Calculated properties

formula & space group & functional & net magnetic moment [μB/atom] \\
\hline
SnCuPt$_{2}$ & No. 123 & r2SCAN meta-GGA & 0.00 \\